| Compound | Case | Functional | Remark | Result |
|---|---|---|---|---|
| formation of cyclo[CCHCHCHCH]* and H* from a chemisorbed Cp ligand on Mo(111) | - | RPBE//rev-vdW-DF2 | - | ETS − EIS, with the adsorbed reactant as initial state 1.05 eV |
| N,N'-diisopropyl-N'',N''-dimethylguanidine adsorbed on α-cristobalite SiO2(101) with 4.9 single silanols per nm² | coverage 0.61 per nm², intact | RPBE-D3//r2SCAN+rVV10 | the same calculation in r2SCAN+rVV10 missed its lab check; at best metastable, as a reacted form is lower in r2SCAN+rVV10 | electronic adsorption energy ΔE_ads, exothermic negative -1.16 eV |